Calculated properties

Formula	Space group	Method	Result
AgHg2InSe4	#121	r²SCAN+rVV10	absorptive part of the interband relative permittivity at 0.5 eV 3.4; absorptive part of the interband relative permittivity at 0.75 eV 3.2; absorptive part of the interband relative permittivity at 1 eV 3.2; absorptive part of the interband relative permittivity at 1.25 eV 3.2; absorptive part of the interband relative permittivity at 1.5 eV 3.4; absorptive part of the interband relative permittivity at 2 eV 5.2
YPdZn4	F-43m	DFT (r2SCAN)	absorptive part of the interband relative permittivity at 0.5 eV 48; absorptive part of the interband relative permittivity at 0.75 eV 15; absorptive part of the interband relative permittivity at 1 eV 20; absorptive part of the interband relative permittivity at 1.25 eV 28; absorptive part of the interband relative permittivity at 1.5 eV 30; absorptive part of the interband relative permittivity at 2 eV 40
LaCuSi2	#63	DFT (r2SCAN)	absorptive part of the interband relative permittivity at 3 eV 15; absorptive part of the interband relative permittivity at 5 eV 9.7
YMg2Ga9	#123	DFT (r2SCAN)	absorptive part of the interband relative permittivity at 0.5 eV 183; absorptive part of the interband relative permittivity at 0.75 eV 83; absorptive part of the interband relative permittivity at 1 eV 71; absorptive part of the interband relative permittivity at 1.25 eV 70; absorptive part of the interband relative permittivity at 1.5 eV 52; absorptive part of the interband relative permittivity at 2 eV 27
Tm6Ni2Sn	#71	DFT (r2SCAN)	absorptive part of the interband relative permittivity at 3 eV 13; absorptive part of the interband relative permittivity at 5 eV 6.1
Sr5Ga5Bi	#187	DFT (r2SCAN)	absorptive part of the interband relative permittivity at 0.5 eV 26; absorptive part of the interband relative permittivity at 0.75 eV 22; absorptive part of the interband relative permittivity at 1 eV 19; absorptive part of the interband relative permittivity at 1.25 eV 29; absorptive part of the interband relative permittivity at 1.5 eV 33; absorptive part of the interband relative permittivity at 2 eV 22
IrPt2Zn6	#12	DFT (r2SCAN)	absorptive part of the interband relative permittivity at 3 eV 12; absorptive part of the interband relative permittivity at 5 eV 8.5
Sr3Ni2In3	#12	DFT (r2SCAN)	absorptive part of the interband relative permittivity at 3 eV 7.0; absorptive part of the interband relative permittivity at 5 eV 3.6
Dy7Co4InGe12	#83	DFT (r2SCAN)	absorptive part of the interband relative permittivity at 0.5 eV 44; absorptive part of the interband relative permittivity at 0.75 eV 28; absorptive part of the interband relative permittivity at 1 eV 27; absorptive part of the interband relative permittivity at 1.25 eV 23; absorptive part of the interband relative permittivity at 1.5 eV 25; absorptive part of the interband relative permittivity at 2 eV 21
PtAuZn2	#139	DFT (r2SCAN)	absorptive part of the interband relative permittivity at 3 eV 10; absorptive part of the interband relative permittivity at 5 eV 6.2
MgAg3Zn4	Immm	DFT (r2SCAN)	absorptive part of the interband relative permittivity at 0.5 eV 41; absorptive part of the interband relative permittivity at 0.75 eV 15; absorptive part of the interband relative permittivity at 1 eV 14; absorptive part of the interband relative permittivity at 1.25 eV 17; absorptive part of the interband relative permittivity at 1.5 eV 19; absorptive part of the interband relative permittivity at 2 eV 14
Ti3Sn	Pmmn	DFT (r2SCAN)	absorptive part of the interband relative permittivity at 3 eV 16; absorptive part of the interband relative permittivity at 5 eV 7.7